DFT results

Within HSE06+D3, C6H2B2Cl2O4 in P-1 (at 2 GPa) is found to have a frequency of the lowest Γ-point optical mode (negative values denote imaginary frequencies) of 72.51 cm⁻¹.

Within DFT-PBEsol, YPd2Tl3 in P6/mmm is found to have a frequency of the lowest Γ-point optical mode (negative values denote imaginary frequencies) of -59.92 cm⁻¹.